DFT results

r²SCAN shifted to the HSE06 gap gives HgAu2O4 in I41/a a long-wavelength refractive index of 2.64, a high-frequency dielectric constant ε∞ of 6.98, a refractive index n (λ = 589 nm) of 2.82, a long-wavelength Δn of 0.168, a refractive-index anisotropy at 589 nm of 0.185 and a direct absorption edge (α = 1 μm⁻¹) of 2.69 eV.

DFT-r2SCAN gives Sc3Zn4Ge4 in C2/m a number of 4p electrons per germanium atom in filled states of 3.7 and a Ge 4p-band center vs. EF (occupied states) of -3.67 eV.

DFT-r2SCAN gives Ba2NiRhIn6 in R-3m a number of 5s electrons per indium atom in filled states of 1.3, an In 5s-band center vs. EF (occupied states) of -5.78 eV, a number of 5p electrons per indium atom in filled states of 2.2 and an In 5p-band center vs. EF (occupied states) of -2.81 eV.

DFT-r2SCAN gives Mg2As in I4/mmm an absorptive part of the interband relative permittivity at 3 eV of 16 and an absorptive part of the interband relative permittivity at 5 eV of 12.

DFT-r2SCAN predicts that CaLaPd5Sb2 in P4/mmm has a bare intraband plasma frequency ħω_p of 3.66 eV, a lowest bare plasma energy over all polarisations of 3.50 eV, a lowest bulk plasmon energy of 11.08 eV, a −ε′/ε″ (633 nm) of 0.18, a percentage of solar radiation absorbed by an opaque slab of 42 % and a visible light transmittance of a 10 nm film of 30 %.

r²SCAN+U predicts that CoFe(PO4)2 in P21/m has an elastic stiffness C44 of 56.9 GPa, an elastic stiffness C55 of 51.5 GPa, an elastic stiffness C66 of 45.3 GPa, an elastic stiffness C15 of -4.8 GPa, an elastic stiffness C25 of -1.3 GPa and an elastic stiffness C35 of -5.6 GPa.

r²SCAN + SOC gives Mg30CdZnO32 in P4/mmm a valence-band spin splitting of 0.00 meV, an α (VB spin splitting) of 0.00 eV Å, a SOC-induced conduction-band spin splitting of 0.00 meV and a CB spin-splitting coefficient α of 0.00 eV Å.

DFT-r2SCAN gives GaTi4S8 in F-43m an average volume per atom of 19.2 Å³/atom.

r²SCAN + SOC gives La2OSe2 in Cmc21 a valence-band spin splitting of 0.00 meV, an α (VB spin splitting) of 0.16 eV Å and a SOC-induced conduction-band spin splitting of 0.00 meV.

r²SCAN+rVV10 predicts that Rb2PaI2Cl4 in I4/mmm has an occupied I 5p band center relative to the valence band maximum of -2.93 eV, a number of 3p electrons per chlorine atom in filled states of 5.4 and an occupied Cl 3p band center relative to the valence band maximum of -4.16 eV.

DFT-r2SCAN gives UPtGe in Pnma a U 6d partial density of states at the Fermi level per eV per U atom of 0.22, a U 5f partial density of states at the Fermi level per eV per U atom of 1.11, a Pt 5d partial density of states at the Fermi level per eV per Pt atom of 0.15, a Ge 4s partial density of states at the Fermi level per eV per Ge atom of 0.010 and a Ge 4p partial density of states at the Fermi level per eV per Ge atom of 0.15.

DFT-r2SCAN gives TiZnAl in Imma a Ti 3d partial density of states at the Fermi level per eV per Ti atom of 0.97, a Zn 3d partial density of states at the Fermi level per eV per Zn atom of 0.014 and an Al 3p partial density of states at the Fermi level per eV per Al atom of 0.15.

DFT-r2SCAN gives Ti3NbGa2N2 in P3m1 a bare intraband plasma frequency ħω_p of 3.64 eV, a lowest bare plasma energy over all polarisations of 2.45 eV, a lowest bulk plasmon energy of 15.98 eV, a percentage of solar radiation absorbed by an opaque slab of 45 %, a visible light transmittance of a 10 nm film of 18 % and a bandwidth of hyperbolic dispersion of 0.00 eV.

DFT-r2SCAN predicts that YMnCoC2 in I-4m2 has a bulk modulus B0 of 163 GPa.

r²SCAN+U predicts that Yb3Fe5O12 in Ia-3d has an average volume per atom of 11.6 Å³/atom.

r²SCAN+U predicts that ZnGe2VO6 in P21/c has a CBM effective mass of 0.43 m₀.

DFT-r2SCAN predicts that CuNi2Se4 in Fd-3m has a Cu 3d partial density of states at the Fermi level per eV per Cu atom of 0.26, a Ni 3d partial density of states at the Fermi level per eV per Ni atom of 0.36 and a Se 4p partial density of states at the Fermi level per eV per Se atom of 0.52.

DFT-r2SCAN gives Ba2NdCu2NbO8 in P4/mmm a CBM effective mass of 0.98 m₀.

DFT-r2SCAN predicts that Mn2Ge in P-62m has a heat of formation of -0.18 eV per atom.

r²SCAN+rVV10 gives C10H16O3 in P21 a me* (DOS) of 11 m₀, a conduction band effective density of states Nc at 300 K of 9.2e+20 per cm³, a gap to the next-higher conduction band of 0.00 eV, an effective hole mass for density of states calculations of 26 m₀, an effective density of states in the valence band at 300 K of 3.4e+21 per cm³ and an energy offset between the first and second valence bands of 0.00 eV.

DFT-r2SCAN gives BaAu3Sn in I4mm a total DOS at the Fermi energy calculated with SOC of 0.44 per eV per atom.

DFT-r2SCAN predicts that CaZr2Rh3 in P4/mmm has an average QTAIM atomic volume of Ca of 13.7 Å^3, an average QTAIM atomic volume of Zr of 13.1 Å^3 and an average QTAIM atomic volume of Rh of 24.2 Å^3.

DFT-r2SCAN gives CrPd6Au5 in Immm a total DOS at the Fermi energy calculated with SOC of 0.70 per eV per atom.

DFT-r2SCAN gives Ca2Cu4Ga3 in Cmce a DOS at the Fermi level of 0.36 per eV per atom.

r²SCAN+rVV10 gives Rb6CdBr8 in Fm-3m an average volume per atom of 41.1 Å³/atom.

DFT-r2SCAN predicts that AuRhS2 in C2/c has an average QTAIM atomic volume of Au of 24.1 Å^3, an average QTAIM atomic volume of Rh of 13.8 Å^3 and an average QTAIM atomic volume of S of 18.0 Å^3.

DFT-r2SCAN predicts that NbRh in P4/mmm has an elastic stiffness C11 of 385 GPa, an elastic stiffness C12 of 134 GPa, an elastic stiffness C13 of 178 GPa, an elastic stiffness C33 of 391 GPa, an elastic stiffness C44 of 107 GPa and an elastic stiffness C66 of 27.7 GPa.

r²SCAN+U predicts that BaLaMnNbO6 in P1 has a number of 3d electrons per manganese atom in filled states of 5.2, an occupied Mn 3d band center relative to the valence band maximum of -2.39 eV, a number of 4d electrons per niobium atom in filled states of 2.6, an occupied Nb 4d band center relative to the valence band maximum of -4.77 eV, a number of 2p electrons per oxygen atom in filled states of 5.0 and an occupied O 2p band center relative to the valence band maximum of -3.32 eV.

DFT-r2SCAN gives Mg2AuAs in Amm2 an average volume per atom of 19.3 Å³/atom.

DFT-HSE06 predicts that C15H9I2N in P-1 has a calculated E_gap of 3.54 eV.

DFT-r2SCAN gives HfCr6Ge6 in Amm2 a DOS at the Fermi level of 0.49 per eV per atom.

DFT-r2SCAN predicts that Na2SnIr2S6 in C2/m has an average volume per atom of 20.4 Å³/atom.